The boron-vacancy pair (B_Ge–V_Si) in zinc-blende SiGe (space group F-43m, no. 216) (an ordered alloy, charge 0, spin 1/2, about Cs symmetry, nucleus: Ge with 3 Si at 2.41 to 2.48 Å, 3.69 Å from the atom with the most spin, mean of 2 alike) was studied in r²SCAN on HSE06 geometries (remark: rough, as it's sensitive to the k-mesh; the isotropic part lacks core polarization), where its isotropic ⁷³Ge hyperfine constant equals -35.3 MHz and its anisotropic ⁷³Ge hyperfine coupling constant b (A∥ = a + 2b) equals -2.01 MHz.

Within DD-PBE0 on HSE06 geometries, an oxygen vacancy in alpha-quartz GeO₂ (space group P3₁21, no. 152) (charge +1, spin 1/2, about C1 symmetry, nucleus: Ge with 3 O at 1.76 to 1.77 Å, with the most spin) (remark: this charge is never the stable one; the isotropic part lacks core polarization) is found to have an isotropic ⁷³Ge hyperfine constant of -640 MHz and an anisotropic ⁷³Ge hyperfine coupling constant b (A∥ = a + 2b) of -23.0 MHz.

Within DD-PBE0 on HSE06 geometries, a boron-vacancy complex (B_Ge–V_Ge) in diamond-cubic Ge (space group Fd-3m, no. 227) (at the measured lattice, charge 0, spin 1/2, about Cs symmetry, nucleus: Ge with 4 Ge at 2.45 to 2.47 Å, 2.47 Å from the atom with the most spin, mean of 2 alike) (remark: sensitive to the k-mesh; the isotropic part lacks core polarization) is found to have an isotropic ⁷³Ge hyperfine constant of -7.01 MHz and an anisotropic ⁷³Ge hyperfine coupling constant b (A∥ = a + 2b) of -2.05 MHz.